Computed values

anti-litharge copper(I) iodide, under uniaxial strain of +2% in the [110] direction, other dimensions fixed by PBE0 => calculated direct band gap 3.475 eV [measured: unstrained CuI (sphalerite, F-43m): band gap = 3.06 eV (298 K)]
Sc5Al2N7 [No. 12] by GGA-PBEsol => calculated direct band gap 0.879 eV